FrNpSe₂ in P6₃/mmc, No. 194; r2SCAN+rVV10; m* of holes parallel to the (001) plane: 1.1 m₀
Tl₂ZnBr₄ in P2₁/m, No. 11; r2SCAN+rVV10; hole effective mass at 2° from [101]: 0.50 m₀; hole effective mass along b: 3.3 m₀; hole effective mass at 20° from [101̄]: 4.2 m₀